crystal, space group, method, atomic volume [A^3/atom]
ordered Sc₂Te₀.₅Se₀.₅, Cmcm, PET-OMat-S (machine-learned potential), 21